First-principles data

ZrWGe$_{2}$ [P$\bar{6}$m2, #187]; PET-OMat-S (machine-learned potential) (remark: without LO-TO splitting); maximum zone-center phonon frequency (no LO-TO splitting): 257 cm^-1
rock salt hafnium nitride; PW91 (remark: without LO-TO splitting); maximum zone-center phonon frequency (no LO-TO splitting): 464 cm^-1
antifluorite rubidium sulfide [Fm$\bar{3}$m, #225], -1% biaxial strain in the (001) plane; DFT-PBE (remark: without LO-TO splitting); maximum zone-center phonon frequency (no LO-TO splitting): 142 cm^-1
Na2NiO2 [Immm], +3% uniaxial strain along [100], other dimensions held; DFT-PBEsol (remark: without LO-TO splitting); maximum zone-center phonon frequency (no LO-TO splitting): 580 cm^-1